Calculated properties

Within r2SCAN + T-matrix and Boltzmann transport, phosphorus substituting for arsenic (P_As) in zinc-blende InAs (neutral, defect concentration 1 × 10²⁰ cm⁻³) (remark: this method missed its lab check; the host's gap nearly or wholly closes in this functional) is found to have a lattice thermal conductivity κL at 200 K of 34.9 W/m-K, a lattice thermal conductivity κL at 400 K of 15.6 W/m-K and a lattice thermal conductivity κL at 600 K of 9.46 W/m-K.